DFT results

| Crystal | Symmetry | Theory | Average volume per atom [Å³ per atom] |
|---|---|---|---|
| Zn3TeS2 | I212121 | MACE-MPA-0 (machine-learned potential) | 21 |